DFT results

Calculations on the band of the Si-H stretch of SiH bonded to three Si (4 modes per cell) beside the reacting site before the step SiCl4(g) → SiCl3* + Cl* (at two bonded surface atoms (bare Si and bare Si)) on otherwise H-covered Si(110) (1.3 nm² cell) with PBEsol yield an avg. bond length (stretching bonds) of 1.509 Å.